Calculated properties

| crystal | system | functional | remark | minimum interatomic distance to Sc [Å] |
|---|---|---|---|---|
| interstitial Sc impurity in hydrogenated silicon nitride dielectric (amorphous SiN:H, [H] = 20 at.%) | charge state +2, ground-state site in each structural model, averaged over models | r2SCAN meta-GGA | this method missed its lab check; the glass is a bond-switching model; the guest binds to a flaw of the glass in some cells | 2.14 |